Simulation summary

* La1 S2 Y1 (space group No. 166), V_La[0] defect, calculated in a cell of 28 atoms: r²SCAN+SOC density of electronic states g(E) within roughly 0.4 eV on either side of the Fermi level 0.417 states/eV per atom